Ag2Au5Zn3 (C2/c, no. 15) by r2SCAN → states at the Fermi level 0.25 per eV per atom
Ta2Nb5W5 (C2/m) by r2SCAN → states at Fermi level with spin-orbit coupling 0.81 per eV per atom, cohesive energy with spin-orbit coupling 7.09 eV/atom
Rb4KPu3O12 (I4/m, no. 87) by r2SCAN+U → electrons per atom (filled shells, Rb 4p) 5.9, band centre from the valence band top (filled shells, Rb 4p) -9.44 eV, electrons per atom (filled shells, K 3p) 5.9, band centre from the valence band top (filled shells, K 3p) -12.03 eV, electrons per atom (filled shells, Pu 6d) 1.7, band centre from the valence band top (filled shells, Pu 6d) -3.55 eV
C14H15BrClN3O3 (P-1, no. 2) by r2SCAN+rVV10 → formation energy -0.2 eV/atom
La6PtSe2S3 (C2/m, no. 12) by r2SCAN+rVV10 → formation energy -2.2 eV/atom
SrAg5In7 (Imm2) by r2SCAN → electrons per atom (filled shells, Ag 4d) 9.8, band centre from the Fermi level (filled shells, Ag 4d) -5.31 eV, electrons per atom (filled shells, In 5s) 1.3, band centre from the Fermi level (filled shells, In 5s) -5.49 eV, electrons per atom (filled shells, In 5p) 2.3, band centre from the Fermi level (filled shells, In 5p) -3.29 eV
Rb8HBr3Cl4 (R-3m, no. 166) by r2SCAN+rVV10 → electron density of states mass 0.62 m_e, effective density of conduction states at 300 K 1.2e+19 per cm³, distance to the next conduction band 0.71 eV, hole mass 31 m_e, hole density of states mass 17 m_e, effective density of valence states at 300 K 1.8e+21 per cm³
KPa2S5 (Immm) by r2SCAN+rVV10 → site moments (Pa) 0.44 μB